First-principles data

Within r2SCAN, Cs$_2$CuBiCl$_6$ (I4/mmm, no. 139) (on the lattice of Cs2CuAuCl6) is found to have a bulk modulus B of 35 GPa.
Ba3CaS4 (P4/mmm) (on the lattice of Ba3CaSe4) was studied in PBEsol, where its bulk modulus B equals 29 GPa.